SnHgAg2SeSTe2 (Cm) was studied in r²SCAN (remark: doubtful: it includes the strain energy of another functional's geometry), where its energy of mixing from Ag2HgSnSe2Te2 and Ag2HgSnS2Te2 in the Fmm2 structure equals -1.067 meV/atom.